Calculated properties

[r2SCAN+rVV10] La3YSe6 [R-3]: electric field gradient Vzz at La = -7.33 ×10²¹ V/m², ηQ(La) = 0.33, La NQCC (absolute value) = 36.5 MHz, highest La NQR frequency = 7.74 MHz
[r2SCAN meta-GGA] Al4PtRh2Ni [R-3m]: absolute local spin moment on Ni including SOC = 0.23 μ_B
[r2SCAN meta-GGA] La3ThN4 [Cmmm]: optical absorption per unit volume of a small spherical particle in water between 400 and 700 nm = 8.5 μm²/μm³, optical absorption per unit volume of a small spherical particle in water between 700 and 1350 nm = 22 μm²/μm³
[r2SCAN+rVV10] CsNaTeCl6 [P312]: energy separation ΔE to the next valence band = 0.83 eV
[r2SCAN+rVV10] UK3Rb2S6 [C2/m]: net spin moment = 0.08 Bohr magnetons per atom
[r2SCAN meta-GGA] Cr [Im-3m]: unscreened Drude plasma energy = 1.98 eV, lowest bulk plasmon energy = 11.60 eV, opaque-surface solar absorptance α_sol = 47 %, luminous transmittance of a 10 nm thick film = 19 %, absorptive part ε2 of the interband dielectric function averaged from 800 to 2500 nm = 21
[r2SCAN meta-GGA] NaCN2H [Pbcm]: bulk modulus B0 = 31 GPa
[r2SCAN+U] V2TiLiO6 [P1]: effective mass of electrons = 5.00 m_0
[HSE06 hybrid DFT] CoSe2 [C2/m]: largest sphere-integrated Co moment magnitude = 0.94 μ_B, largest sphere-integrated Se moment magnitude = 0.15 μ_B
[r2SCAN+rVV10] SnAs2Po4 [R-3m]: localized surface plasmon resonance quality factor −ε1/ε2 at 633 nm = 1.7, opaque-surface solar absorptance α_sol = 16 %, luminous transmittance of a 10 nm thick film = 14 %, spectral width of the hyperbolic regime = 0.00 eV, absorptive part ε2 of the interband dielectric function averaged from 800 to 2500 nm = 134
[r2SCAN+U] TaCrInO6 [P42nm]: energy above the convex hull = 90 meV atom⁻¹, density = 7.25 g/cc, SOC-corrected formation energy = -2.420 eV atom⁻¹
[r2SCAN meta-GGA] Zn6Ir5Ni [Cmmm]: optical absorption per unit volume of a small spherical particle in water between 400 and 700 nm = 20 μm²/μm³, optical absorption per unit volume of a small spherical particle in water between 700 and 1350 nm = 6.2 μm²/μm³